[HSE03+SOC] ZrAs (space group P6₃mc, no. 186): DOS near EF (about ±0.2 eV) = 1.584 states/eV per atom, mean Fermi velocity ⟨vF⟩ = 1.610 10⁵ m/s
[HSE06] Nb₂ZnC (space group P6₃/mmc, no. 194), +1% biaxial strain in the (10-10) plane: DOS near EF (about ±0.2 eV) = 0.227 states/eV per atom, strain-induced change in total energy = 1.761 meV per atom, average in-plane stress (σxx + σyy)/2 (tensile > 0) = 2.515 GPa
[PBEsol+SOC] MgYPtGe₂ (space group I4̄m2, no. 119): DOS near EF (about ±0.2 eV) = 0.198 states/eV per atom
[r2SCAN] TlInS (space group Cmcm, no. 63), on the lattice of KInS: DOS near EF (about ±0.2 eV) = 0.106 states/eV per atom
[r2SCAN+rVV10+SOC] MgPb2Sn2Se5 (space group R3m): DOS near EF (about ±0.2 eV) = 0.029 states/eV per atom
[rev-vdW-DF2] RuMo₂Al (space group Ama2, no. 40): DOS near EF (about ±0.2 eV) = 0.746 states/eV per atom
[HSE06] ordered Hf₀.₅Zr₁.₅Pd (space group P4mm, no. 99), at 2 GPa: DOS near EF (about ±0.2 eV) = 0.509 states/eV per atom
[LDA] TiRh₂Zn (space group P4/mmm, no. 123): DOS near EF (about ±0.2 eV) = 0.298 states/eV per atom, mean Fermi velocity ⟨vF⟩ = 2.589 10⁵ m/s
[AM05] InGaTe (space group P3m1, no. 156), -1% uniaxial strain along [0001]: DOS near EF (about ±0.2 eV) = 0.321 states/eV per atom, mean Fermi velocity ⟨vF⟩ = 7.799 10⁵ m/s
[PBEsol] Sc2Zr2FeRuCo2 (space group I4mm), +1.2% biaxial strain in the (001) plane: DOS near EF (about ±0.2 eV) = 0.415 states/eV per atom, strain-induced change in total energy = 4.537 meV per atom, average in-plane stress (σxx + σyy)/2 (tensile > 0) = 3.836 GPa
[PBEsol] ZrSi2 (space group Cmcm), at 3 GPa: DOS near EF (about ±0.2 eV) = 0.215 states/eV per atom
[r2SCAN+D3(BJ)] VTe₂ (space group P3̄m1, no. 164), +3.6% shear strain between [1-100] and [0001] (remark: doubtful: the cells may be in different spin or electronic states, so their differences needn't come from the stated change): DOS near EF (about ±0.2 eV) = 0.660 states/eV per atom, mean Fermi velocity ⟨vF⟩ = 2.593 10⁵ m/s, DOS spin polarization near EF = 69.56 %, largest atomic spin magnetic moment = 1.638 μB, strain-induced change in total energy = 0.301 meV per atom, shear component of the stress tensor = 0.453 GPa